{"compound": "As5La6S", "space_group": "C2/m, #12", "method": "r2SCAN+rVV10", "computed bandgap energy [eV]": 0.00}
{"compound": "Co2In2O7", "space_group": "I41/amd", "method": "HSE06", "computed bandgap energy [eV]": 1.88}
{"compound": "intermetallic Ba2Pt2Sn", "space_group": "C2/c, #15", "method": "HSE06", "computed bandgap energy [eV]": 0.00}
{"compound": "chalcopyrite CdSb2Si", "method": "HSE06", "computed bandgap energy [eV]": 0.94}
{"compound": "strontium protactinium molybdenum oxide SrPaMo2O8", "space_group": "I-4, #82", "method": "HSE06", "computed bandgap energy [eV]": 1.39}
{"compound": "CuCr2S4", "space_group": "Fd-3m", "method": "HSE06", "computed bandgap energy [eV]": 0.00, "measured": "band gap 0 eV (spinel, metallic, no gap)"}
{"compound": "Sr3Pd3In", "space_group": "Cmcm", "method": "r2SCAN", "computed bandgap energy [eV]": 0.00}
{"compound": "C8H20Cl2CoN4O4", "space_group": "P-1, #2", "method": "HSE06", "computed bandgap energy [eV]": 4.23}
{"compound": "CaHf2Pd3", "space_group": "P4/mmm", "method": "r2SCAN", "computed bandgap energy [eV]": 0.00}
{"compound": "holmium copper silicide HoCuSi", "space_group": "P63/mmc, #194", "method": "HSE06", "remark": "4f levels left out", "computed bandgap energy [eV]": 0.00}
{"compound": "chromium vanadium oxide CrVO3", "space_group": "P-1, #2", "method": "HSE06", "computed bandgap energy [eV]": 2.63}
{"compound": "cesium lithium scandium bromide CsLiScBr5", "space_group": "C2/c, #15", "method": "HSE06", "computed bandgap energy [eV]": 4.27}
{"compound": "Cu2ZrTe2S", "space_group": "C2/m", "method": "r2SCAN", "computed bandgap energy [eV]": 0.38}
{"compound": "C7H14BrNO", "space_group": "P-1, #2", "method": "HSE06", "computed bandgap energy [eV]": 5.20}
{"compound": "strontium copper iridium oxide Sr3Cu2IrO9", "space_group": "P-3m1, #164", "method": "HSE06", "computed bandgap energy [eV]": 1.39}
{"compound": "sodium samarium telluride NaSmTe2", "space_group": "R-3m, #166", "method": "HSE06", "remark": "4f levels left out", "computed bandgap energy [eV]": 1.72}
{"compound": "rubidium potassium zirconium oxide RbKZrO3", "space_group": "C2/c, #15", "method": "r2SCAN", "computed bandgap energy [eV]": 4.07}
{"compound": "SeSiTa", "space_group": "P4/nmm, #129", "method": "HSE06", "computed bandgap energy [eV]": 0.00}
{"compound": "CsNaSrCl4", "space_group": "P21/m", "method": "HSE06", "computed bandgap energy [eV]": 6.12}
{"compound": "potassium calcium titanium oxide K2CaTiO4", "space_group": "Pmn21, #31", "method": "HSE06", "computed bandgap energy [eV]": 5.03}
{"compound": "C11H15N3OS", "space_group": "P-1, #2", "method": "r2SCAN+rVV10", "computed bandgap energy [eV]": 2.97}
{"compound": "thallium indium protactinium chloride TlInPaCl6", "space_group": "P-31c, #163", "method": "r2SCAN+rVV10", "computed bandgap energy [eV]": 1.30}
{"compound": "C5H7BrO2", "space_group": "P212121", "method": "HSE06", "computed bandgap energy [eV]": 5.28}
{"compound": "Cu3O2(PO4)", "space_group": "Cmc21", "method": "HSE06", "computed bandgap energy [eV]": 2.49}